Relaxed structures from a DFT study of SiH2CH3 adsorbed on Ni/Si-terminated NiSi(111) precovered with 5.2 CH3 per nm²

They can include metastable forms and reference structures, such as a clean host or a free molecule. Learned potentials proposed many of the starting structures, and made any amorphous part.

A slab (C7H23Ni42Si49), relaxed in rev-vdW-DF2 with the first 51 atoms held:
121
Lattice="12.2077 0 0 -3.6401 9.4845 0 0 0 25" pbc="T T F"
Si 10.925 0.632 6
Si 5.643 3.794 6
Si 0.36 6.955 6
Ni 10.224 2.833 6.214
Ni 4.942 5.995 6.214
Ni -0.341 9.156 6.214
Si 5.426 0.475 6.349
Si 0.144 3.637 6.349
Si 7.069 6.798 6.349
Si 1.746 1.488 6.425
Si 8.671 4.65 6.425
Si 3.389 7.811 6.425
Ni 3.874 2.291 6.56
Ni -1.409 5.453 6.56
Ni 5.516 8.614 6.56
Si 8.455 1.331 6.774
Si 3.172 4.492 6.774
Si -2.11 7.654 6.774
Ni 6.365 2.25 7.511
Ni 1.083 5.412 7.511
Ni 8.008 8.573 7.511
Ni -0.119 1.743 7.78
Ni 6.806 4.905 7.78
Ni 1.523 8.066 7.78
Si 9.998 2.662 8.517
Si 4.716 5.824 8.517
Si -0.567 8.985 8.517
Ni 2.372 1.702 8.731
Ni 9.297 4.863 8.731
Ni 4.015 8.025 8.731
Si 6.102 0.357 8.942
Si 4.499 2.505 8.866
Si 0.82 3.518 8.942
Si -0.783 5.667 8.866
Si 7.745 6.68 8.942
Si 6.142 8.828 8.866
Ni 8.229 1.16 9.077
Ni 2.947 4.321 9.077
Ni -2.336 7.483 9.077
Si 0.603 0.2 9.291
Si 7.528 3.361 9.291
Si 2.246 6.522 9.291
Ni 10.721 1.119 10.028
Ni 5.438 4.28 10.028
Ni 0.156 7.441 10.028
Ni 4.236 0.612 10.296
Ni -1.046 3.773 10.296
Ni 5.879 6.934 10.296
Si 2.147 1.531 11.033
Si 9.072 4.692 11.033
Si 3.789 7.854 11.033
Ni 6.72 0.578 11.213
Ni 1.426 3.73 11.226
Ni 8.353 6.913 11.245
Si 8.866 1.373 11.432
Si 3.575 4.514 11.447
Si -0.134 5.556 11.45
Si -1.702 7.702 11.42
Si 6.806 8.719 11.42
Si 5.157 2.39 11.452
Ni 7.321 3.168 11.528
Ni 2.029 6.32 11.537
Ni 0.397 0.031 11.567
Si 1.341 8.542 11.739
Si -0.337 2.231 11.818
Si 6.623 5.386 11.754
Ni 9.721 3.127 12.718
Ni 4.443 6.275 12.7
Ni -0.838 9.452 12.711
Ni -2.015 5.843 12.829
Ni 4.934 8.961 12.809
Ni 3.271 2.644 12.876
Si 6.53 0.293 13.567
Ni 5.792 2.567 13.61
Si 1.225 3.522 13.578
Ni 0.475 5.712 13.637
Si 8.153 6.645 13.623
Ni 7.388 8.872 13.614
Si 7.823 3.504 13.822
Si 2.534 6.603 13.837
Si 0.909 0.188 13.912
Ni 6.362 5.129 13.914
Ni 1.099 8.266 13.889
Ni -0.598 2.002 14.037
Si 9.456 1.125 14.161
Si 4.24 4.293 14.193
Si -1.032 7.46 14.177
Si 4.215 1.039 14.308
Si -1.226 4.287 14.34
Si 5.773 7.371 14.308
H -0.772 2.132 15.63
Si 0.558 1.268 15.95
C 8.8 1.204 15.977
C 3.74 4.396 16.048
H 7.963 0.505 16.109
C -1.403 7.607 16.053
C 4.259 1.02 16.223
H 8.435 2.206 16.243
C 10.509 4.413 16.185
C 5.418 7.373 16.18
H 2.92 3.699 16.264
H 9.794 5.23 16.344
H 3.416 5.403 16.341
H -2.452 7.409 16.311
H 4.346 7.538 16.372
H -1.142 8.616 16.395
H 5.045 1.723 16.539
H 1.493 2.305 16.487
H 10.051 3.482 16.539
H 4.542 0.017 16.58
H 5.706 6.409 16.622
H -0.757 6.894 16.584
H 9.602 0.93 16.678
H 3.318 1.317 16.703
H 4.613 4.119 16.66
H 5.984 8.166 16.684
H -0.8 4.606 16.791
H 7.912 8.881 17.099
C -0.064 0.264 17.422
H -2.845 9.379 18
H 11.53 0.892 18.086

A slab (C7H23Ni42Si49), relaxed in rev-vdW-DF2 with the first 51 atoms held:
121
Lattice="12.2077 0 0 -3.6401 9.4845 0 0 0 25" pbc="T T F"
Si 10.925 0.632 6
Si 5.643 3.794 6
Si 0.36 6.955 6
Ni 10.224 2.833 6.214
Ni 4.942 5.995 6.214
Ni -0.341 9.156 6.214
Si 5.426 0.475 6.349
Si 0.144 3.637 6.349
Si 7.069 6.798 6.349
Si 1.746 1.488 6.425
Si 8.671 4.65 6.425
Si 3.389 7.811 6.425
Ni 3.874 2.291 6.56
Ni -1.409 5.453 6.56
Ni 5.516 8.614 6.56
Si 8.455 1.331 6.774
Si 3.172 4.492 6.774
Si -2.11 7.654 6.774
Ni 6.365 2.25 7.511
Ni 1.083 5.412 7.511
Ni 8.008 8.573 7.511
Ni -0.119 1.743 7.78
Ni 6.806 4.905 7.78
Ni 1.523 8.066 7.78
Si 9.998 2.662 8.517
Si 4.716 5.824 8.517
Si -0.567 8.985 8.517
Ni 2.372 1.702 8.731
Ni 9.297 4.863 8.731
Ni 4.015 8.025 8.731
Si 6.102 0.357 8.942
Si 4.499 2.505 8.866
Si 0.82 3.518 8.942
Si -0.783 5.667 8.866
Si 7.745 6.68 8.942
Si 6.142 8.828 8.866
Ni 8.229 1.16 9.077
Ni 2.947 4.321 9.077
Ni -2.336 7.483 9.077
Si 0.603 0.2 9.291
Si 7.528 3.361 9.291
Si 2.246 6.522 9.291
Ni 10.721 1.119 10.028
Ni 5.438 4.28 10.028
Ni 0.156 7.441 10.028
Ni 4.236 0.612 10.296
Ni -1.046 3.773 10.296
Ni 5.879 6.934 10.296
Si 2.147 1.531 11.033
Si 9.072 4.692 11.033
Si 3.789 7.854 11.033
Ni 6.714 0.588 11.238
Ni 1.437 3.739 11.209
Ni 8.349 6.889 11.236
Si 8.867 1.378 11.424
Si 5.164 2.395 11.413
Si 3.582 4.537 11.429
Ni 0.388 0 11.539
Si -0.127 5.552 11.456
Ni 2.037 6.33 11.528
Si -1.708 7.679 11.452
Si 6.793 8.718 11.452
Ni 7.325 3.187 11.559
Si -0.304 2.219 11.738
Si 6.587 5.39 11.824
Si 1.343 8.549 11.756
Ni 9.727 3.133 12.718
Ni 4.437 6.29 12.72
Ni -0.837 9.443 12.703
Ni 3.289 2.638 12.803
Ni 4.912 9.002 12.831
Ni -2.015 5.81 12.885
Si 6.513 0.329 13.613
Ni 5.752 2.568 13.592
Si 1.246 3.454 13.558
Ni 0.51 5.737 13.615
Si 8.137 6.667 13.591
Ni 7.403 8.873 13.641
Si 0.895 0.289 13.844
Si 2.542 6.682 13.818
Ni -0.547 1.941 13.887
Si 7.846 3.404 13.9
Ni 1.077 8.297 13.917
Ni 6.317 5.162 14.049
Si 9.53 1.136 14.184
Si 4.151 4.293 14.151
Si -1.044 7.469 14.189
Si 4.152 1.059 14.303
Si -1.057 4.197 14.296
Si 5.706 7.447 14.348
H 6.033 5.208 15.626
Si 7.201 4.157 16.012
C 3.478 4.37 15.963
C -1.623 7.616 16.013
C 9.11 1.302 16.053
H 2.611 3.704 16.073
H -2.717 7.588 16.1
C 3.905 1.101 16.191
C -1.018 4.142 16.205
H 3.151 5.383 16.236
C 5.231 7.581 16.193
H 8.055 1.097 16.286
H 4.495 8.382 16.341
H 9.352 2.317 16.391
H 2.859 1.311 16.463
H -0.186 4.782 16.537
H -1.27 8.553 16.46
H 4.198 0.134 16.627
H 9.748 0.601 16.61
H 4.549 1.874 16.631
H -0.815 3.119 16.555
H 4.798 6.644 16.562
H -1.188 6.782 16.584
H 6.378 3.104 16.686
H 4.257 4.053 16.673
H 10.265 4.498 16.671
H 6.124 7.809 16.796
H 8.638 5.965 17.056
C 8.021 5.129 17.407
H 8.628 4.474 18.049
H 7.205 5.539 18.025

A slab (C7H23Ni42Si49), relaxed in rev-vdW-DF2 with the first 51 atoms held:
121
Lattice="12.2077 0 0 -3.6401 9.4845 0 0 0 25" pbc="T T F"
Si 10.925 0.632 6
Si 5.643 3.794 6
Si 0.36 6.955 6
Ni 10.224 2.833 6.214
Ni 4.942 5.995 6.214
Ni -0.341 9.156 6.214
Si 5.426 0.475 6.349
Si 0.144 3.637 6.349
Si 7.069 6.798 6.349
Si 1.746 1.488 6.425
Si 8.671 4.65 6.425
Si 3.389 7.811 6.425
Ni 3.874 2.291 6.56
Ni -1.409 5.453 6.56
Ni 5.516 8.614 6.56
Si 8.455 1.331 6.774
Si 3.172 4.492 6.774
Si -2.11 7.654 6.774
Ni 6.365 2.25 7.511
Ni 1.083 5.412 7.511
Ni 8.008 8.573 7.511
Ni -0.119 1.743 7.78
Ni 6.806 4.905 7.78
Ni 1.523 8.066 7.78
Si 9.998 2.662 8.517
Si 4.716 5.824 8.517
Si -0.567 8.985 8.517
Ni 2.372 1.702 8.731
Ni 9.297 4.863 8.731
Ni 4.015 8.025 8.731
Si 6.102 0.357 8.942
Si 4.499 2.505 8.866
Si 0.82 3.518 8.942
Si -0.783 5.667 8.866
Si 7.745 6.68 8.942
Si 6.142 8.828 8.866
Ni 8.229 1.16 9.077
Ni 2.947 4.321 9.077
Ni -2.336 7.483 9.077
Si 0.603 0.2 9.291
Si 7.528 3.361 9.291
Si 2.246 6.522 9.291
Ni 10.721 1.119 10.028
Ni 5.438 4.28 10.028
Ni 0.156 7.441 10.028
Ni 4.236 0.612 10.296
Ni -1.046 3.773 10.296
Ni 5.879 6.934 10.296
Si 2.147 1.531 11.033
Si 9.072 4.692 11.033
Si 3.789 7.854 11.033
Ni 6.734 0.583 11.249
Ni 1.443 3.753 11.246
Ni 8.294 6.872 11.309
Si 8.871 1.357 11.449
Si 3.583 4.569 11.367
Si -1.748 7.635 11.421
Si 6.804 8.71 11.406
Si 5.208 2.389 11.477
Si -0.128 5.547 11.46
Ni 0.399 0.009 11.564
Ni 7.346 3.161 11.598
Ni 2.033 6.36 11.598
Si -0.27 2.224 11.71
Si 1.352 8.561 11.724
Si 6.445 5.367 11.864
Ni -0.777 9.426 12.55
Ni 9.851 3.069 12.66
Ni 3.3 2.539 12.76
Ni 4.388 6.342 12.777
Ni 4.936 8.951 12.815
Ni -2.098 5.708 12.914
Si 8.161 4.279 13.513
Si 6.522 0.233 13.629
Si 1.327 3.494 13.623
Ni 7.439 8.788 13.575
Ni 0.43 5.679 13.654
Ni 5.78 2.534 13.781
Si 4.052 4.334 13.821
Ni -0.364 1.802 13.869
Si -1.037 7.506 13.941
Ni 1.146 8.147 13.852
Si -2.662 9.443 13.924
Si 9.646 1.105 14.034
Ni 6.22 5.131 14.184
Si 4.184 0.935 14.278
Si -1 4.043 14.322
Si 2.504 6.327 14.326
Si 8.342 6.753 14.29
Si 5.772 7.441 14.388
C 8.975 1.495 15.771
H 8.618 2.53 15.778
Si 5.712 3.504 15.845
H 6.064 5.118 15.798
C 3.64 0.817 16.104
H 8.14 0.848 16.061
C -1.231 4.1 16.213
C 2.604 6.289 16.246
C 8.687 6.689 16.186
C 5.468 7.805 16.243
H -0.643 9.422 16.259
H 3.081 1.719 16.396
H 4.295 3.669 16.351
H -2.448 6.588 16.395
H 4.466 8.224 16.401
H 9.781 1.401 16.516
H 9.922 4.126 16.516
H -0.732 5.001 16.6
H 1.807 5.6 16.569
H 3.559 5.916 16.636
H 8.345 7.636 16.628
H 6.205 8.541 16.59
H -0.757 3.218 16.669
H 8.151 5.865 16.678
H 2.39 7.28 16.674
H 4.519 0.72 16.759
H 5.569 6.903 16.858
H 7.707 3.461 17.424
C 6.663 3.125 17.45
H 6.657 2.047 17.669
H 6.147 3.649 18.269

A slab (C7H23Ni42Si49), relaxed in rev-vdW-DF2 with the first 51 atoms held:
121
Lattice="12.2077 0 0 -3.6401 9.4845 0 0 0 25" pbc="T T F"
Si 10.925 0.632 6
Si 5.643 3.794 6
Si 0.36 6.955 6
Ni 10.224 2.833 6.214
Ni 4.942 5.995 6.214
Ni -0.341 9.156 6.214
Si 5.426 0.475 6.349
Si 0.144 3.637 6.349
Si 7.069 6.798 6.349
Si 1.746 1.488 6.425
Si 8.671 4.65 6.425
Si 3.389 7.811 6.425
Ni 3.874 2.291 6.56
Ni -1.409 5.453 6.56
Ni 5.516 8.614 6.56
Si 8.455 1.331 6.774
Si 3.172 4.492 6.774
Si -2.11 7.654 6.774
Ni 6.365 2.25 7.511
Ni 1.083 5.412 7.511
Ni 8.008 8.573 7.511
Ni -0.119 1.743 7.78
Ni 6.806 4.905 7.78
Ni 1.523 8.066 7.78
Si 9.998 2.662 8.517
Si 4.716 5.824 8.517
Si -0.567 8.985 8.517
Ni 2.372 1.702 8.731
Ni 9.297 4.863 8.731
Ni 4.015 8.025 8.731
Si 6.102 0.357 8.942
Si 4.499 2.505 8.866
Si 0.82 3.518 8.942
Si -0.783 5.667 8.866
Si 7.745 6.68 8.942
Si 6.142 8.828 8.866
Ni 8.229 1.16 9.077
Ni 2.947 4.321 9.077
Ni -2.336 7.483 9.077
Si 0.603 0.2 9.291
Si 7.528 3.361 9.291
Si 2.246 6.522 9.291
Ni 10.721 1.119 10.028
Ni 5.438 4.28 10.028
Ni 0.156 7.441 10.028
Ni 4.236 0.612 10.296
Ni -1.046 3.773 10.296
Ni 5.879 6.934 10.296
Si 2.147 1.531 11.033
Si 9.072 4.692 11.033
Si 3.789 7.854 11.033
Ni 6.707 0.57 11.24
Ni 1.428 3.745 11.239
Ni 8.362 6.898 11.221
Si 3.588 4.526 11.45
Si -0.131 5.551 11.438
Si -1.691 7.684 11.449
Si 6.795 8.713 11.45
Si 8.858 1.349 11.452
Si 5.147 2.389 11.466
Ni 7.309 3.155 11.541
Ni 2.031 6.304 11.513
Ni -3.243 9.477 11.519
Si -0.302 2.216 11.748
Si 6.613 5.378 11.742
Si 1.318 8.538 11.808
Ni 9.716 3.113 12.711
Ni 4.441 6.294 12.744
Ni -0.822 9.439 12.709
Ni 3.268 2.657 12.841
Ni -1.988 5.814 12.838
Ni 4.914 8.965 12.882
Si 6.492 0.309 13.616
Si 1.225 3.472 13.612
Ni 0.483 5.715 13.624
Si 8.158 6.588 13.572
Ni 7.442 8.878 13.603
Ni 5.739 2.511 13.667
Si 0.907 0.353 13.793
Si 7.796 3.417 13.846
Si 2.518 6.664 13.777
Ni -0.567 1.963 13.904
Ni 6.365 5.085 13.891
Ni 1.067 8.326 14.065
Si 9.527 1.121 14.195
Si 4.227 4.289 14.189
Si -1.054 7.479 14.226
Si -1.143 4.211 14.312
Si 5.865 7.359 14.32
Si 4.033 1.069 14.403
C 3.796 4.456 16.045
H 9.484 6.875 16.032
C -1.858 7.549 15.978
C 9.062 1.225 16.056
H 2.478 1.965 16.146
H 3.039 7.089 16.051
C 3.354 1.3 16.17
C -1.413 4.228 16.196
C 5.858 7.362 16.23
Si 1.758 7.884 16.201
H -2.209 8.557 16.238
H 8.303 0.473 16.299
H 8.673 2.212 16.343
H 2.742 4.247 16.278
H 9.755 4.489 16.449
H 4.027 5.468 16.395
H 3.05 0.335 16.592
H -1.189 3.241 16.625
H 4.438 3.756 16.598
H 6.094 6.356 16.61
H 6.649 8.048 16.569
H 9.963 1.017 16.655
H -0.738 4.963 16.658
H -1.117 7.234 16.728
H 4.9 7.683 16.659
H 4.104 1.742 16.836
H 6.233 0.669 17.004
H 0.919 6.889 16.956
C 2.231 9.226 17.468
H 3.021 8.832 18.126
H 1.363 9.473 18.095

A slab (C7H23Ni42Si49), relaxed in rev-vdW-DF2 with the first 51 atoms held:
121
Lattice="12.2077 0 0 -3.6401 9.4845 0 0 0 25" pbc="T T F"
Si 10.925 0.632 6
Si 5.643 3.794 6
Si 0.36 6.955 6
Ni 10.224 2.833 6.214
Ni 4.942 5.995 6.214
Ni -0.341 9.156 6.214
Si 5.426 0.475 6.349
Si 0.144 3.637 6.349
Si 7.069 6.798 6.349
Si 1.746 1.488 6.425
Si 8.671 4.65 6.425
Si 3.389 7.811 6.425
Ni 3.874 2.291 6.56
Ni -1.409 5.453 6.56
Ni 5.516 8.614 6.56
Si 8.455 1.331 6.774
Si 3.172 4.492 6.774
Si -2.11 7.654 6.774
Ni 6.365 2.25 7.511
Ni 1.083 5.412 7.511
Ni 8.008 8.573 7.511
Ni -0.119 1.743 7.78
Ni 6.806 4.905 7.78
Ni 1.523 8.066 7.78
Si 9.998 2.662 8.517
Si 4.716 5.824 8.517
Si -0.567 8.985 8.517
Ni 2.372 1.702 8.731
Ni 9.297 4.863 8.731
Ni 4.015 8.025 8.731
Si 6.102 0.357 8.942
Si 4.499 2.505 8.866
Si 0.82 3.518 8.942
Si -0.783 5.667 8.866
Si 7.745 6.68 8.942
Si 6.142 8.828 8.866
Ni 8.229 1.16 9.077
Ni 2.947 4.321 9.077
Ni -2.336 7.483 9.077
Si 0.603 0.2 9.291
Si 7.528 3.361 9.291
Si 2.246 6.522 9.291
Ni 10.721 1.119 10.028
Ni 5.438 4.28 10.028
Ni 0.156 7.441 10.028
Ni 4.236 0.612 10.296
Ni -1.046 3.773 10.296
Ni 5.879 6.934 10.296
Si 2.147 1.531 11.033
Si 9.072 4.692 11.033
Si 3.789 7.854 11.033
Ni 1.425 3.726 11.231
Ni 8.373 6.917 11.209
Ni 6.722 0.599 11.257
Si 8.868 1.407 11.406
Si 5.16 2.401 11.392
Si 3.567 4.517 11.444
Si -1.701 7.698 11.423
Si 6.814 8.717 11.419
Si -0.135 5.549 11.452
Ni 2.027 6.32 11.532
Ni 0.391 0.036 11.571
Ni 7.326 3.229 11.625
Si 1.34 8.543 11.738
Si -0.357 2.233 11.817
Si 6.633 5.419 11.758
Ni 9.738 3.196 12.681
Ni 4.469 6.251 12.709
Ni -0.843 9.44 12.709
Ni 3.273 2.621 12.847
Ni 4.929 8.915 12.791
Ni -2.011 5.833 12.861
Ni 5.756 2.463 13.54
Si 6.529 0.237 13.608
Si 1.238 3.499 13.576
Ni 0.502 5.707 13.625
Si 8.191 6.722 13.567
Ni 7.355 8.885 13.631
Si 2.56 6.592 13.825
Si 0.898 0.147 13.915
Si 9.418 1.212 13.931
Ni 6.482 5.011 13.902
Ni 1.1 8.232 13.887
Ni -0.612 1.982 14.038
Si 7.835 3.072 14.108
Si 4.292 4.253 14.134
Si -1.032 7.454 14.188
Si 4.186 1 14.302
Si -1.155 4.278 14.343
Si 5.802 7.303 14.292
H 11.372 2.064 15.625
C 7.558 4.057 15.764
H 6.76 4.862 15.753
Si 0.489 1.202 15.958
C 3.787 4.334 15.993
C -1.388 7.614 16.069
C 4.219 0.988 16.217
H 3.149 3.474 16.233
C -1.369 4.358 16.246
H 8.453 4.542 16.161
H 3.219 5.242 16.238
C 5.42 7.481 16.151
H -2.414 7.33 16.344
H 4.453 7.026 16.404
H -1.218 8.649 16.385
H 5.376 8.55 16.407
H 4.944 1.747 16.545
H 1.428 2.211 16.547
H 7.161 3.321 16.483
H 4.581 0.006 16.562
H 10.275 3.492 16.621
H 4.681 4.3 16.635
H -1.87 5.272 16.577
H -0.67 6.979 16.609
H 3.257 1.2 16.7
H -0.364 4.337 16.698
H 6.198 7.006 16.769
H 7.71 8.851 16.981
C 11.978 0.178 17.371
H 11.363 0.818 18.023
H -3.064 9.224 17.976
